Q: What does PBEsol+D3 give for C3H5NTe2 in P-1 (remark: doubtful)?
A: The hole mass (harmonic mean over directions) is 1.644 m_e.

Task: estimate the DFT (PBEsol) result for C4Se6 in P21/c, no. 14.
Answer: hole mass (harmonic mean over directions) 1.336 m_e

Task: estimate the HSE06 hybrid DFT result for LaAlF6 in Fm-3m (+2% uniaxial strain along [110]) (remark: doubtful).
Answer: hole mass (harmonic mean over directions) 5.738 m_e

Task: estimate the DFT (PBEsol) result for BaBi2In2O7 in R32, no. 155 (remark: doubtful).
Answer: hole mass (harmonic mean over directions) 2.942 m_e

Task: estimate the DFT (PBEsol) result for ordered Ga0.2Al0.8As in I-4m2, no. 119.
Answer: hole mass (harmonic mean over directions) 0.203 m_e

Q: What does DFT (PBEsol) give for MgAu2SiS2Se2 in C2, no. 5?
A: The hole mass (harmonic mean over directions) is 0.982 m_e, the shear modulus (Hill average) is 13.78 GPa, the Young's modulus (Hill average) is 35.91 GPa, the Poisson's ratio (Hill average) is 0.303 and the longitudinal speed of sound in a polycrystal is 2.799 km/s.

Q: What does DFT (PBEsol) give for ScInS2 in P63/mmc, no. 194 (-0.5% (10-10) biaxial strain) (remark: doubtful: the gap is so narrow that the bands may be inverted)?
A: The hole mass (harmonic mean over directions) is 0.249 m_e.

Task: estimate the r2SCAN meta-GGA result for C24H56BiI9N4 in P-1 (+3% uniaxial strain along [010]) (remark: doubtful: the cell isn't fully relaxed).
Answer: hole mass (harmonic mean over directions) 2.750 m_e, energy relative to the unstrained cell 0.272 meV/atom and uniaxial stress, positive in tension 0.208 GPa

Task: estimate the DFT (PBEsol) result for Pb3Zn2S5 in I4/mmm, no. 139.
Answer: hole mass (harmonic mean over directions) 0.333 m_e

Q: What does r2SCAN+rVV10 give for CI3F in Pnma, no. 62 (external pressure of 1.5 GPa) (remark: doubtful)?
A: The hole mass (harmonic mean over directions) is 0.939 m_e.

Task: estimate the r2SCAN+D3(BJ) result for ZrTeClI in R3m, no. 160.
Answer: hole mass (harmonic mean over directions) 0.846 m_e

Task: estimate the r2SCAN meta-GGA result for Hf4Ni4TlInSb2 in I-4, no. 82.
Answer: hole mass (harmonic mean over directions) 0.518 m_e

Q: What does r2SCAN meta-GGA give for Cs3AuGe4 in Pmmn, no. 59 (-1.5% strain applied along the [010] axis) (remark: doubtful)?
A: The hole mass (harmonic mean over directions) is 0.466 m_e.

Task: estimate the mBEEF result for Cd3Be2Se5 in Imm2, no. 44.
Answer: hole mass (harmonic mean over directions) 0.391 m_e

Q: What does SCAN+rVV10 give for Cu3TaS3Te in R3m, no. 160 (+1% strain applied along the [1-100] axis)?
A: The hole mass (harmonic mean over directions) is 0.646 m_e.

Task: estimate the rev-vdW-DF2 result for IrTe6Br3 in R-3c, no. 167 (+1.5% axial strain along [0001] at fixed cross-section).
Answer: hole mass (harmonic mean over directions) 0.622 m_e, energy relative to the unstrained cell 1.191 meV/atom and uniaxial stress, positive in tension 0.871 GPa

Q: What does DFT (PBEsol) give for Lu2OS2 in P21/c, no. 14 (external pressure of 7.5 GPa)?
A: The hole mass (harmonic mean over directions) is 0.640 m_e.

Task: estimate the r2SCAN meta-GGA result for MgCd2Te3 in Cc, no. 9 (+0.5% strain applied along the [010] axis).
Answer: hole mass (harmonic mean over directions) 0.302 m_e, energy relative to the unstrained cell 0.085 meV/atom and uniaxial stress, positive in tension 0.194 GPa

Q: What does DFT-LDA give for Ge3Cl2Br4 in P-3m1, no. 164 (+1.2% (0001) biaxial strain) (remark: doubtful)?
A: The hole mass (harmonic mean over directions) is 1.092 m_e.

Task: estimate the TASK result for ZnTe in P6422.
Answer: hole mass (harmonic mean over directions) 0.257 m_e
As measured, ZnTe (zincblende, F-43m) has a hole mass of 0.65 m_e.

Task: estimate the DFT (PBEsol) result for InRhF6 in R-3, no. 148 (remark: doubtful).
Answer: hole mass (harmonic mean over directions) 5.756 m_e

Task: estimate the non-SCC DFTB+LJ (tight binding) result for C8H10N2 in P21/c, no. 14 (remark: doubtful).
Answer: hole mass (harmonic mean over directions) 6.343 m_e

Task: estimate the DFT-LDA result for CsCl-type strontium oxide (remark: doubtful).
Answer: hole mass (harmonic mean over directions) 0.702 m_e

Q: What does r2SCAN+rVV10 give for C10H8N2S2 in P21/c, no. 14?
A: The hole mass (harmonic mean over directions) is 1.208 m_e.